First-principles data

With DFT-r2SCAN, we obtain for unsaturated Si bond on an Si atom bonded to one Ge, one O and one Si near the interface of HfO₂/SiO₂ on Si₀.₇₅Ge₀.₂₅(001) with the in-plane lattice constant of Si (0.6 Å into the Si0.75Ge0.25 from interface 1, the upper (001) face of Si0.75Ge0.25 against SiO2, total charge 0, reaction: Si-H + H2O → Si-OH + H2) (remark: one path at one site in one model; not checked against measurements) an initial state (IS) energy with the noninteracting neutral passivated defect and H₂O gas molecule as the reference of -1.64 eV and a transition state (TS) energy with the non-interacting neutral passivated defect and H₂O gas molecule as the reference of 1.71 eV.